Relaxed structures from a DFT study of Au on Zn's site in MgZnSe2 (P-4m2)

They can include metastable forms and reference structures, such as a clean host or a free molecule. Learned potentials proposed many of the starting structures, and made any amorphous part.

A periodic cell (AuMg12Se24Zn11, charge +1, atomic moments summing to 1.4 μB), relaxed in r2SCAN+rVV10:
48
Lattice="-4.0806 -8.1612 -5.8158 4.0806 -8.1612 5.8158 -8.1612 4.0806 5.8158" pbc="T T T"
Zn -6.123 -6.124 -2.917
Au -2.078 -6.094 -2.908
Se -6.094 -4.087 -1.551
Se -2.05 -12.222 -1.543
Se -6.121 -8.148 -1.533
Se -2.03 -8.192 -1.45
Se -2.022 -4.022 -1.426
Mg -8.157 -4.123 -0.057
Mg -4.083 -12.232 -0.007
Mg -4.118 -8.146 0.041
Mg -4.12 -4.083 0.049
Mg 0.04 -8.151 0.063
Mg 0.046 -4.066 0.072
Se -0.054 -14.287 1.417
Se -4.075 -10.205 1.521
Se 0.005 -10.227 1.539
Se -8.162 -6.115 1.523
Se -4.081 -6.115 1.547
Se -8.124 -2.065 1.464
Se -4.106 -2.031 1.546
Se -0.001 -6.112 1.56
Se -0.013 -2.002 1.553
Zn -6.118 -10.207 2.888
Zn -2.047 -10.194 2.904
Zn -10.196 -6.097 2.884
Zn -6.124 -6.12 2.912
Zn -2.045 -6.116 2.929
Zn -6.13 -2.046 2.949
Zn -2.058 -2.04 2.93
Se -6.112 -12.252 4.256
Se -6.114 -8.168 4.265
Se -2.031 -8.166 4.288
Se 2.027 -8.168 4.276
Se -6.137 -4.089 4.3
Se -2.051 -4.076 4.299
Se -6.134 0.003 4.293
Mg -0.004 -8.17 5.817
Mg -8.151 -8.119 5.754
Mg -4.085 -8.15 5.78
Mg -4.085 -4.088 5.822
Mg -4.084 0 5.816
Se -4.075 -6.14 7.34
Se 0.009 -6.119 7.322
Se -4.081 -2.042 7.334
Zn -6.112 -6.131 8.707
Zn -2.029 -6.135 8.713
Zn -6.106 -2.034 8.713
Mg -4.07 -4.123 11.566

A periodic cell (AuMg12Se24Zn11, charge +3), relaxed in r2SCAN+rVV10:
48
Lattice="-4.0806 -8.1612 -5.8158 4.0806 -8.1612 5.8158 -8.1612 4.0806 5.8158" pbc="T T T"
Zn -6.089 -6.118 -2.914
Se -2.048 -12.207 -1.558
Se -6.155 -8.139 -1.557
Se -6.06 -4.077 -1.582
Se -2.019 -4.057 -1.458
Se -2.114 -8.151 -1.446
Mg -8.135 -4.114 -0.098
Mg -8.189 -8.132 0.011
Mg -4.203 -8.131 0.091
Mg 0.004 -8.134 0.074
Mg -4.129 -4.084 0.068
Se 0.002 -14.298 1.427
Se -4.058 -10.208 1.517
Se 0.019 -10.237 1.535
Se -8.186 -6.071 1.535
Se -8.141 -2.027 1.452
Se -4.137 -2.022 1.546
Se -4.096 -6.099 1.566
Se -0.01 -6.103 1.579
Se -0.054 -1.989 1.563
Zn -6.112 -10.191 2.868
Zn -2.037 -10.18 2.893
Zn -10.224 -6.074 2.868
Zn -6.143 -6.094 2.913
Zn -2.059 -6.106 2.934
Au -10.192 -2.027 2.89
Zn -2.096 -2.044 2.944
Zn -6.144 -2.032 2.972
Se -6.081 -12.236 4.218
Se -6.101 -8.154 4.233
Se -1.996 -8.16 4.264
Se 2.048 -8.178 4.256
Se -6.186 -4.073 4.297
Se -2.079 -4.07 4.294
Se -6.144 0.034 4.262
Mg -8.125 -8.108 5.718
Mg -4.061 -8.103 5.718
Mg 0.016 -8.168 5.809
Mg -4.114 -4.063 5.813
Mg -0.012 -4.048 5.785
Mg -8.094 0.011 5.901
Se -4.041 -6.132 7.334
Se 0.064 -6.104 7.293
Se -4.08 -2.021 7.335
Zn -6.08 -6.132 8.664
Zn -1.974 -6.112 8.684
Zn -6.104 -2.03 8.688
Mg -4.031 -4.154 11.524

A periodic cell (AuMg12Se24Zn11, charge -1), relaxed in r2SCAN+rVV10 with forces of up to 0.15 eV/Å left:
48
Lattice="-4.0806 -8.1612 -5.8158 4.0806 -8.1612 5.8158 -8.1612 4.0806 5.8158" pbc="T T T"
Zn -6.209 -6.127 -2.89
Zn -2.027 -10.151 -2.843
Se -2.042 -12.234 -1.539
Se -6.121 -8.161 -1.501
Se -2.034 -8.142 -1.532
Se -6.134 -4.085 -1.533
Se -2.048 -4.013 -1.51
Mg -4.063 -12.248 0.006
Mg -0.004 -12.232 0.008
Mg -4.029 -8.162 -0.024
Mg -0.033 -8.161 -0.032
Mg -8.154 -8.147 0.026
Mg -8.163 -4.08 0.011
Mg -4.066 -4.062 -0.027
Mg -0.038 -4.055 -0.02
Se -0.248 -14.281 1.42
Se -7.894 -2.034 1.424
Se -4.099 -10.202 1.529
Se -0.015 -10.185 1.522
Se -8.152 -6.113 1.545
Se -4.071 -6.11 1.511
Se 0.005 -6.108 1.499
Se -4.015 -2.034 1.538
Se 0.043 -2.032 1.531
Au -10.191 -1.914 2.445
Zn -6.122 -10.199 2.926
Zn -2.051 -10.201 2.904
Zn 1.996 -10.187 2.948
Zn -6.098 -6.109 2.897
Zn -2.024 -6.109 2.885
Zn 2.026 -6.099 2.899
Zn -6.023 -2.033 2.949
Zn -1.98 -2.021 2.906
Se -6.137 -12.238 4.307
Se -6.12 -8.151 4.293
Se -2.048 -8.139 4.267
Se 2.007 -8.127 4.276
Se -6.096 -4.086 4.31
Se -2.021 -4.074 4.288
Se -6.112 0.012 4.319
Mg -0.022 -8.163 5.817
Mg 4.046 -8.164 5.813
Mg -4.082 -8.149 5.827
Mg -4.056 -4.082 5.825
Se -0.081 -6.125 7.347
Se -4.077 -2.039 7.349
Se -4.119 -6.108 7.353
Zn -2.097 -6.121 8.739

A periodic cell (AuMg12Se24Zn11, atomic moments summing to 0.7 μB), relaxed in r2SCAN+rVV10:
48
Lattice="-4.0806 -8.1612 -5.8158 4.0806 -8.1612 5.8158 -8.1612 4.0806 5.8158" pbc="T T T"
Mg -4.1 -8.145 -5.783
Zn -6.292 -6.111 -2.827
Se -2.052 -8.19 -1.626
Se -2.066 -4.016 -1.628
Se -2.044 -12.266 -1.517
Se -6.138 -8.178 -1.514
Se -6.166 -4.047 -1.505
Mg -4.052 -8.15 -0.053
Mg -4.068 -4.091 -0.058
Mg -4.082 -12.232 0.006
Mg -0.008 -12.215 0.018
Mg -8.15 -8.158 0.038
Mg -8.176 -4.068 0.062
Se -0.249 -14.254 1.532
Se -4.097 -10.178 1.512
Se -0.028 -10.149 1.495
Se -8.132 -6.126 1.549
Se -4.064 -6.119 1.494
Se -0.005 -6.112 1.476
Se -3.994 -2.051 1.489
Se 0.035 -2.064 1.487
Se -7.908 -2.011 1.536
Au -10.198 -2.019 2.512
Zn -6.116 -10.187 2.928
Zn -2.058 -10.183 2.891
Zn 2.002 -10.118 2.896
Zn -10.191 -6.171 2.909
Zn -6.083 -6.125 2.911
Zn -2.026 -6.112 2.883
Zn 2.022 -6.111 2.886
Zn -1.977 -2.04 2.888
Zn -5.93 -2.037 2.98
Se -6.128 -12.212 4.34
Se -6.113 -8.155 4.325
Se -2.052 -8.144 4.283
Se 2.03 -8.114 4.303
Se -6.079 -4.09 4.308
Se -2.024 -4.077 4.276
Se -6.096 0.014 4.321
Mg -8.193 -4.056 5.737
Mg -8.208 -0.003 5.743
Mg -4.071 -8.127 5.847
Mg -0.015 -8.149 5.815
Mg -4.044 -4.068 5.827
Se -0.09 -6.11 7.347
Se -4.101 -6.086 7.36
Se -4.074 -2.039 7.36
Zn -2.09 -6.098 8.768

A periodic cell (AuMg12Se24Zn11, charge +2, atomic moments summing to 2.1 μB), relaxed in r2SCAN+rVV10:
48
Lattice="-4.0806 -8.1612 -5.8158 4.0806 -8.1612 5.8158 -8.1612 4.0806 5.8158" pbc="T T T"
Zn -6.232 -6.117 -2.841
Se -2.07 -8.248 -1.564
Se -2.052 -3.991 -1.571
Se -2.052 -12.265 -1.519
Se -6.139 -8.176 -1.539
Se -6.128 -4.061 -1.525
Mg -8.159 -8.168 0.024
Mg -4.131 -8.155 0.021
Mg -8.164 -4.102 0.011
Mg -4.113 -4.104 0.017
Se -0.12 -14.272 1.546
Se -4.075 -10.198 1.521
Se -0.016 -10.191 1.518
Se -8.142 -6.125 1.543
Se -4.074 -6.128 1.527
Se -0.017 -6.128 1.526
Se -0.018 -2.054 1.513
Se -4.054 -2.046 1.507
Se -8.042 -2.026 1.563
Zn -10.206 -6.216 2.835
Zn -6.109 -10.194 2.903
Zn -2.054 -10.186 2.906
Zn -6.101 -6.137 2.922
Zn -2.049 -6.126 2.921
Zn -2.037 -2.06 2.92
Au -10.203 -2.044 2.854
Zn -6.001 -2.045 2.989
Se -6.103 -12.221 4.302
Se -6.111 -8.17 4.3
Se -2.039 -8.167 4.293
Se 2.044 -8.14 4.297
Se -6.117 -4.097 4.295
Se -2.048 -4.087 4.282
Se -6.11 0.011 4.295
Mg -0.006 -8.157 5.815
Mg -8.148 -8.128 5.792
Mg -4.078 -8.119 5.805
Mg -8.151 -4.066 5.807
Mg -4.069 -4.066 5.819
Mg -0.021 -4.068 5.818
Mg -8.147 -0.026 5.811
Mg -8.138 4.06 5.802
Se -0.025 -6.113 7.333
Se -4.056 -6.105 7.352
Se -4.074 -2.042 7.357
Zn -6.115 -6.023 8.646
Zn -6.123 -2.04 8.686
Zn -2.033 -6.102 8.754

A periodic cell (AuMg12Se24Zn11, charge +1, atomic moments summing to 1.4 μB), relaxed in r2SCAN+rVV10 with forces of up to 0.14 eV/Å left:
48
Lattice="-4.0806 -8.1612 -5.8158 4.0806 -8.1612 5.8158 -8.1612 4.0806 5.8158" pbc="T T T"
Zn -6.272 -6.137 -2.847
Se -2.045 -4.03 -1.59
Se -2.045 -12.272 -1.515
Se -6.173 -8.19 -1.526
Se -2.109 -8.229 -1.54
Se -6.152 -4.069 -1.54
Mg -4.168 -8.162 0.017
Mg -8.172 -8.141 0.039
Mg -8.159 -4.069 0.019
Mg -4.112 -4.119 -0.038
Mg -0.012 -0.029 -0.009
Se -4.099 -10.208 1.52
Se -0.037 -10.187 1.488
Se -4.087 -6.121 1.519
Se -0.009 -6.121 1.503
Se -3.995 -2.062 1.467
Se 0.003 -2.072 1.499
Se -7.927 -1.984 1.521
Se -0.179 -14.309 1.564
Se -8.15 -6.095 1.554
Au -10.139 -2.088 2.678
Zn -6.123 -10.196 2.921
Zn -2.065 -10.193 2.892
Zn -10.21 -6.196 2.861
Zn -6.105 -6.113 2.925
Zn -2.043 -6.108 2.887
Zn -2.011 -2.059 2.902
Zn -5.923 -2.023 2.956
Se -6.119 -12.22 4.318
Se -6.114 -8.161 4.307
Se -2.036 -8.154 4.255
Se 2.03 -8.161 4.276
Se -6.103 -4.068 4.288
Se -2.041 -4.086 4.274
Se -6.091 0.022 4.288
Mg -8.151 -8.166 5.821
Mg -0.02 -8.16 5.798
Mg -4.054 -8.095 5.785
Mg -8.161 -4.057 5.773
Mg -0.023 -4.082 5.811
Mg -4.062 -4.05 5.812
Mg -8.14 -0.026 5.775
Se -4.078 -6.088 7.336
Se -0.059 -6.125 7.323
Se -4.076 -2.029 7.355
Zn -6.14 -6.059 8.631
Zn -2.058 -6.093 8.739
Zn -6.124 -2.048 8.685

A periodic cell (AuMg12Se24Zn11, atomic moments summing to 0.7 μB), relaxed in r2SCAN+rVV10 with forces of up to 0.14 eV/Å left:
48
Lattice="-4.0806 -8.1612 -5.8158 4.0806 -8.1612 5.8158 -8.1612 4.0806 5.8158" pbc="T T T"
Zn -6.175 -6.133 -2.932
Se -2.042 -12.22 -1.536
Se -6.135 -8.152 -1.518
Se -6.118 -4.095 -1.548
Se -2.05 -8.177 -1.43
Se -2.014 -4.039 -1.425
Mg -4.079 -12.241 -0.001
Mg -8.166 -8.148 0.011
Mg -4.121 -8.149 0.033
Mg -8.153 -4.072 -0.02
Mg -4.108 -4.088 0.015
Se -0.131 -14.311 1.452
Se -4.085 -10.209 1.526
Se 0.001 -10.223 1.518
Se -8.158 -6.1 1.533
Se -4.087 -6.114 1.546
Se 0.008 -6.11 1.54
Se -8.052 -2.037 1.48
Se -4.04 -2.04 1.526
Se 0.018 -2.009 1.543
Au -10.238 -2.017 2.841
Zn -6.122 -10.21 2.906
Zn -2.039 -10.209 2.901
Zn 2.037 -10.236 2.902
Zn -10.191 -6.073 2.911
Zn -6.126 -6.115 2.924
Zn -2.037 -6.112 2.912
Zn -6.083 -2.035 2.903
Zn -2.023 -2.033 2.921
Se -6.122 -12.248 4.284
Se -6.118 -8.17 4.286
Se -2.028 -8.162 4.268
Se 2.024 -8.175 4.264
Se -6.114 -4.073 4.299
Se -2.038 -4.076 4.297
Se -6.115 0 4.297
Mg -8.156 -8.17 5.795
Mg -4.064 -8.173 5.791
Mg -0.005 -8.173 5.81
Mg -8.129 -4.068 5.844
Mg -4.079 -4.088 5.822
Mg -8.112 0.017 5.86
Se -4.099 -6.14 7.333
Se -0.051 -6.127 7.323
Se -4.079 -2.039 7.338
Zn -2.067 -6.132 8.721
Zn -6.111 -2.033 8.721
Mg -4.092 -4.1 11.589

A periodic cell (AuMg12Se24Zn11, atomic moments summing to 0.7 μB), relaxed in r2SCAN+rVV10 with forces of up to 0.13 eV/Å left:
48
Lattice="-4.0806 -8.1612 -5.8158 4.0806 -8.1612 5.8158 -8.1612 4.0806 5.8158" pbc="T T T"
Zn -2.067 -10.212 -2.873
Zn -6.119 -6.135 -2.934
Se -2.052 -12.261 -1.499
Se -6.172 -8.157 -1.521
Se -6.129 -4.095 -1.538
Se -1.995 -4.084 -1.501
Se -2.16 -8.265 -1.375
Mg -0.006 -12.284 0.027
Mg -0.032 -8.151 0.016
Mg -8.197 -8.105 0.019
Mg -4.074 -4.092 -0.033
Mg -8.185 -4.039 -0.019
Mg -0.039 -0.023 -0.004
Mg -4.216 -8.169 0.095
Se -8.016 -1.924 1.392
Se -0.024 -14.337 1.509
Se -0.007 -10.223 1.522
Se -8.204 -6.059 1.543
Se -4.115 -6.089 1.543
Se -0.004 -6.109 1.529
Se -4.055 -2.048 1.503
Se -0.006 -2.045 1.541
Se -4.118 -10.229 1.561
Zn -6.156 -10.193 2.931
Zn -2.047 -10.214 2.901
Zn -6.158 -6.072 2.914
Zn -2.05 -6.097 2.892
Zn 2.027 -6.133 2.917
Au -10.007 -2.223 2.896
Zn -6.077 -1.992 2.892
Zn -2.04 -2.039 2.918
Se -2.023 -8.145 4.248
Se -6.154 -12.234 4.298
Se 2.016 -8.185 4.272
Se -6.159 -8.128 4.277
Se -2.071 -4.075 4.3
Se -6.169 -4.027 4.285
Se -6.126 0.031 4.283
Mg -4.077 -8.047 5.721
Mg -0.012 -8.16 5.81
Mg -0.028 -4.079 5.819
Mg -4.124 -4.026 5.813
Mg -8.145 0.006 5.826
Se -4.094 -6.075 7.323
Se -0.018 -6.122 7.333
Se -4.104 -1.998 7.345
Zn -6.12 -6.16 8.718
Zn -2.053 -6.097 8.709

A periodic cell (AuMg12Se24Zn11, charge +1, atomic moments summing to 1.4 μB), relaxed in r2SCAN+rVV10:
48
Lattice="-4.0806 -8.1612 -5.8158 4.0806 -8.1612 5.8158 -8.1612 4.0806 5.8158" pbc="T T T"
Zn -6.295 -6.112 -2.837
Se -2.06 -8.186 -1.584
Se -2.062 -4.026 -1.59
Se -2.045 -12.238 -1.531
Se -6.145 -8.173 -1.527
Se -6.158 -4.046 -1.523
Mg -4.088 -12.228 0.002
Mg -8.153 -8.153 0.032
Mg -4.107 -8.139 -0.02
Mg -8.174 -4.061 0.03
Mg -4.109 -4.107 -0.026
Se -4.09 -10.18 1.508
Se -0.038 -10.168 1.486
Se -8.122 -6.105 1.54
Se -4.07 -6.121 1.516
Se -0.007 -6.112 1.503
Se -3.996 -2.052 1.482
Se 0.012 -2.047 1.488
Se -0.209 -14.265 1.553
Se -7.949 -2.006 1.568
Au -10.198 -2.025 2.642
Zn -10.189 -6.16 2.835
Zn -6.111 -10.187 2.914
Zn -2.065 -10.178 2.892
Zn -6.086 -6.125 2.926
Zn -2.036 -6.111 2.902
Zn -2 -2.048 2.903
Zn -5.927 -2.035 2.974
Se -6.124 -12.21 4.321
Se -6.11 -8.161 4.313
Se -2.045 -8.152 4.28
Se 2.023 -8.141 4.283
Se -6.078 -4.083 4.303
Se -2.028 -4.077 4.28
Se -6.093 0.015 4.308
Mg -0.018 -8.151 5.815
Mg 4.067 -8.152 5.81
Mg -8.16 -8.14 5.805
Mg -4.068 -8.124 5.819
Mg -4.045 -4.064 5.827
Mg -8.149 -4.041 5.763
Mg -8.16 -0.014 5.771
Se -0.08 -6.108 7.332
Se -4.088 -6.099 7.354
Se -4.073 -2.032 7.36
Zn -6.155 -6.051 8.648
Zn -6.128 -2.028 8.691
Zn -2.072 -6.097 8.762

A periodic cell (AuMg12Se24Zn11, charge -1), relaxed in r2SCAN+rVV10:
48
Lattice="-4.0806 -8.1612 -5.8158 4.0806 -8.1612 5.8158 -8.1612 4.0806 5.8158" pbc="T T T"
Zn -2.03 -10.196 -2.875
Zn -6.156 -6.13 -2.943
Au -2.061 -6.097 -2.939
Se -2.048 -12.256 -1.537
Se -6.123 -8.158 -1.52
Se -6.125 -4.099 -1.544
Se -2.034 -8.268 -1.444
Se -2.041 -3.954 -1.437
Mg -4.074 -12.245 0.002
Mg -0.014 -12.246 0.001
Mg -8.159 -8.157 0.001
Mg -4.071 -8.166 0
Mg -0.001 -8.172 0.002
Mg -8.149 -4.078 0.002
Mg -4.086 -4.062 -0.005
Mg -0.004 -4.06 0.004
Se -0.147 -14.283 1.442
Se -4.093 -10.211 1.54
Se 0.006 -10.208 1.531
Se -8.156 -6.125 1.53
Se -4.084 -6.113 1.524
Se 0.008 -6.115 1.516
Se -8.023 -2.047 1.453
Se -4.04 -2.027 1.538
Se 0.033 -2.029 1.535
Zn -6.12 -10.21 2.928
Zn -2.031 -10.212 2.906
Zn 2.026 -10.197 2.935
Zn -6.12 -6.118 2.914
Zn -2.032 -6.113 2.89
Zn -6.092 -2.039 2.886
Zn -2.001 -2.029 2.902
Se -6.13 -12.251 4.301
Se -6.121 -8.161 4.296
Se -2.036 -8.15 4.267
Se 2.027 -8.14 4.275
Se -6.11 -4.077 4.295
Se -2.033 -4.077 4.287
Se -6.119 -0.004 4.297
Mg -4.069 -8.177 5.819
Mg -0.004 -8.165 5.809
Mg 4.059 -8.158 5.817
Mg -4.074 -4.087 5.815
Se -4.106 -6.122 7.335
Se -0.062 -6.126 7.337
Se -4.073 -2.043 7.34
Zn -2.082 -6.128 8.728
Zn -6.121 -2.037 8.722

A periodic cell (AuMg24Se48Zn23, charge +1, atomic moments summing to 1.4 μB), relaxed in r2SCAN+rVV10:
96
Lattice="0 8.1612 11.6317 8.1612 -12.2419 0 8.1612 12.2419 0" pbc="T T T"
Mg 8.161 -8.151 0.004
Mg 4.084 -0.002 0.012
Se 8.158 -6.116 1.526
Se 4.094 -2.038 1.53
Se 8.166 -2.042 1.521
Se 12.245 -2.043 1.518
Se 8.213 2.041 1.505
Se 12.192 2.036 1.508
Se 4.098 6.132 1.523
Se 8.167 6.126 1.521
Se 12.244 6.125 1.52
Se 8.151 10.199 1.524
Se 7.976 -10.206 1.557
Se 4.265 2.056 1.554
Au 2.041 2.043 2.72
Zn 6.112 -6.114 2.906
Zn 10.209 -6.054 2.86
Zn 6.137 -2.046 2.916
Zn 10.205 -2.027 2.892
Zn 10.2 2.039 2.929
Zn 6.137 6.129 2.911
Zn 10.204 6.113 2.894
Zn 10.201 10.145 2.862
Zn 6.111 10.195 2.911
Zn 6.268 2.045 2.957
Zn 14.133 2.038 2.966
Se 6.125 -4.083 4.293
Se 10.208 -4.069 4.293
Se 6.154 -0.008 4.301
Se 10.205 -0.006 4.299
Se 14.253 -0.013 4.306
Se 2.052 4.139 4.277
Se 6.161 4.097 4.306
Se 10.207 4.086 4.298
Se 14.259 4.092 4.301
Se 6.124 8.162 4.295
Se 10.202 8.155 4.293
Se 10.194 12.188 4.281
Mg 8.161 -4.085 5.816
Mg 4.112 0.026 5.808
Mg 8.179 -0.005 5.835
Mg 12.227 -0.009 5.838
Mg 4.124 4.073 5.82
Mg 8.186 4.091 5.844
Mg 12.231 4.087 5.838
Mg 16.301 4.07 5.81
Mg 4.09 8.159 5.82
Mg 8.158 8.164 5.822
Mg 12.248 8.167 5.817
Mg 8.131 12.254 5.821
Se 8.183 -6.123 7.34
Se 8.171 -2.049 7.345
Se 4.088 2.046 7.347
Se 4.073 6.123 7.347
Se 12.244 6.13 7.348
Se 8.164 10.207 7.339
Se 12.239 10.217 7.327
Se 8.17 14.289 7.34
Se 8.172 2.035 7.356
Se 12.237 2.035 7.354
Se 8.16 6.131 7.357
Se 4.077 10.192 7.352
Zn 6.124 -2.033 8.706
Zn 10.203 -2.041 8.723
Zn 6.136 2.04 8.737
Zn 10.204 2.031 8.738
Zn 2.045 6.127 8.744
Zn 6.119 6.12 8.732
Zn 10.203 6.121 8.725
Zn 14.29 6.118 8.71
Zn 6.12 10.203 8.717
Zn 10.204 10.207 8.724
Zn 6.121 14.283 8.723
Zn 10.206 14.29 8.729
Se 6.124 -0.01 10.108
Se 10.205 -0.022 10.13
Se 2.046 4.086 10.111
Se 6.123 4.081 10.107
Se 10.207 4.078 10.105
Se 14.291 4.084 10.093
Se 2.042 8.178 10.132
Se 6.113 8.167 10.108
Se 10.204 8.164 10.095
Se 14.286 8.168 10.09
Se 6.126 12.242 10.1
Se 10.205 12.25 10.096
Mg 4.086 4.085 11.629
Mg 8.165 4.084 11.623
Mg 12.252 4.086 11.615
Mg 16.313 8.148 11.627
Mg 8.165 8.154 11.62
Mg 12.24 8.153 11.617
Mg 12.236 12.249 11.627
Mg 4.094 12.26 11.629
Mg 8.168 12.253 11.622
Mg 8.161 16.322 11.622

A periodic cell (AuMg24Se48Zn23, charge -1), relaxed in r2SCAN+rVV10:
96
Lattice="0 8.1612 11.6317 8.1612 -12.2419 0 8.1612 12.2419 0" pbc="T T T"
Mg 8.153 -8.13 0.012
Mg 4.075 -4.083 0.002
Mg 8.148 -4.07 0.013
Mg 12.245 -4.067 0.01
Mg 4.069 -0.022 0.016
Mg 8.142 0.012 0.003
Mg 12.25 0.012 0.005
Mg 4.072 4.11 0.009
Mg 8.156 8.157 0.001
Mg 8.164 12.222 0.021
Se 7.827 -10.196 1.405
Se 4.395 2.047 1.403
Se 8.171 -6.096 1.545
Se 4.066 -2.061 1.545
Se 8.157 -2.023 1.536
Se 12.236 -2.023 1.536
Se 8.188 2.047 1.54
Se 12.206 2.048 1.541
Se 4.071 6.147 1.54
Se 8.157 6.109 1.524
Se 12.24 6.111 1.525
Se 8.164 10.178 1.544
Au 2.03 2.053 2.044
Zn 6.125 -6.124 2.905
Zn 6.109 -2.032 2.915
Zn 10.196 -2.003 2.925
Zn 10.198 2.041 2.923
Zn 6.114 6.116 2.907
Zn 10.199 6.097 2.906
Zn 6.122 10.21 2.914
Zn 10.209 -6.127 2.993
Zn 6.205 2.039 3.006
Zn 14.184 2.049 3.016
Zn 10.194 10.211 2.993
Se 2.028 0.019 4.234
Se 2.039 4.064 4.223
Se 6.119 -4.081 4.299
Se 10.2 -4.033 4.305
Se 6.12 -0.015 4.337
Se 10.192 0.017 4.324
Se 14.261 -0.015 4.336
Se 6.127 4.101 4.328
Se 10.199 4.074 4.308
Se 14.272 4.108 4.335
Se 10.196 8.115 4.301
Se 6.114 8.161 4.299
Mg 8.161 -4.076 5.827
Mg 3.996 -0.01 5.778
Mg 0.074 4.097 5.763
Mg 4.003 4.096 5.762
Mg 8.165 4.094 5.833
Mg 12.23 4.094 5.835
Mg 4.074 8.167 5.829
Mg 8.157 8.17 5.824
Mg 12.235 8.168 5.823
Mg 8.22 12.234 5.778
Mg 8.153 -0.007 5.853
Mg 12.228 -0.008 5.852
Se 8.159 -6.127 7.338
Se 4.065 2.053 7.304
Se 8.16 2.053 7.347
Se 12.232 2.052 7.347
Se 4.078 6.114 7.337
Se 8.162 14.295 7.305
Se 8.158 -2.045 7.37
Se 8.172 6.127 7.35
Se 12.227 6.126 7.352
Se 4.068 10.198 7.37
Se 8.143 10.209 7.352
Se 12.245 10.207 7.352
Zn 10.196 2.045 8.736
Zn 6.088 2.054 8.691
Zn 2.039 6.122 8.714
Zn 6.119 6.119 8.706
Zn 10.199 6.131 8.745
Zn 14.28 6.118 8.709
Zn 10.194 10.206 8.71
Zn 6.139 14.297 8.693
Zn 10.194 14.288 8.693
Zn 6.112 -2.039 8.751
Zn 10.192 -2.043 8.753
Zn 6.112 10.206 8.75
Se 6.113 0.033 10.086
Se 10.194 0.013 10.11
Se 2.035 4.077 10.101
Se 6.116 4.082 10.1
Se 10.197 4.087 10.12
Se 14.278 4.082 10.102
Se 2.035 8.147 10.112
Se 6.114 8.14 10.095
Se 14.28 8.139 10.098
Se 10.197 8.173 10.12
Se 6.114 12.276 10.086
Se 10.193 12.252 10.097
Mg 8.145 12.236 11.622
Mg 12.239 12.239 11.622

A periodic cell (AuMg24Se48Zn23, atomic moments summing to 0.7 μB), relaxed in r2SCAN+rVV10:
96
Lattice="0 8.1612 11.6317 8.1612 -12.2419 0 8.1612 12.2419 0" pbc="T T T"
Mg 8.135 -8.133 0.014
Mg 4.091 -0.018 0.027
Mg 4.107 4.109 0.02
Mg 8.14 12.223 0.019
Se 7.913 -10.195 1.509
Se 8.144 -6.085 1.521
Se 4.089 -2.068 1.529
Se 8.167 -2.031 1.514
Se 12.244 -2.03 1.517
Se 4.333 2.046 1.508
Se 8.22 2.043 1.506
Se 12.202 2.04 1.509
Se 8.16 6.12 1.522
Se 12.228 6.119 1.522
Se 4.081 6.153 1.523
Se 8.157 10.177 1.526
Au 2.042 2.054 2.509
Zn 6.104 -6.116 2.902
Zn 10.188 -6.043 2.893
Zn 6.134 -2.049 2.902
Zn 10.204 -2.012 2.894
Zn 10.211 2.04 2.924
Zn 6.122 6.125 2.901
Zn 10.195 6.096 2.905
Zn 10.207 10.134 2.907
Zn 6.117 10.198 2.903
Zn 6.287 2.037 2.975
Zn 14.133 2.039 2.986
Se 2.043 -0.057 4.209
Se 2.03 4.15 4.203
Se 6.121 -4.082 4.29
Se 10.194 -4.028 4.29
Se 6.163 -0.016 4.298
Se 10.206 0.01 4.299
Se 14.249 -0.016 4.306
Se 6.152 4.094 4.298
Se 10.195 4.069 4.303
Se 14.241 4.097 4.304
Se 10.199 8.114 4.298
Se 6.116 8.161 4.287
Mg 4.067 0.008 5.749
Mg 4.057 4.081 5.749
Mg 8.17 -8.165 5.761
Mg 8.16 -4.083 5.82
Mg 8.181 -0.018 5.845
Mg 12.228 -0.019 5.847
Mg 8.167 4.094 5.845
Mg 12.22 4.091 5.845
Mg 4.073 8.161 5.812
Mg 8.155 8.165 5.815
Mg 12.24 8.167 5.816
Mg 8.182 12.239 5.76
Se 8.172 -6.133 7.331
Se 4.07 2.045 7.292
Se 8.177 2.037 7.347
Se 12.227 2.036 7.35
Se 4.06 6.11 7.321
Se 8.156 10.213 7.33
Se 12.241 10.222 7.321
Se 8.167 14.281 7.298
Se 8.173 -2.057 7.364
Se 8.159 6.138 7.354
Se 12.24 6.137 7.351
Se 4.074 10.181 7.364
Zn 6.115 -2.031 8.712
Zn 6.107 2.045 8.685
Zn 2.039 6.127 8.728
Zn 6.1 6.117 8.703
Zn 10.201 6.125 8.724
Zn 14.291 6.113 8.711
Zn 6.124 10.205 8.728
Zn 10.202 10.215 8.701
Zn 6.132 14.285 8.695
Zn 10.202 14.291 8.688
Zn 10.205 -2.049 8.752
Zn 10.202 2.026 8.754
Se 6.109 0.015 10.085
Se 2.037 4.075 10.092
Se 6.105 4.076 10.081
Se 10.199 4.085 10.107
Se 14.288 4.074 10.09
Se 2.037 8.16 10.141
Se 6.113 8.151 10.091
Se 10.2 8.173 10.084
Se 14.28 8.162 10.084
Se 6.132 12.258 10.094
Se 10.206 12.259 10.08
Se 10.203 -0.017 10.153
Mg 4.076 4.072 11.617
Mg 8.142 4.097 11.609
Mg 12.25 4.094 11.618
Mg 8.159 8.161 11.611
Mg 12.236 8.159 11.614
Mg 12.235 12.249 11.62
Mg 8.172 12.254 11.617
Mg 8.16 16.316 11.62
